Simulation summary

| Crystal | Space group | Theory | Result |
|---|---|---|---|
| α-Zr | P63/mmc | r2SCAN | density of states within about 0.2 eV of the Fermi energy 0.887 states/eV per atom |
| LiCs2SbI6 | Fm-3m | PBE | calculated minimum direct band gap 2.165 eV |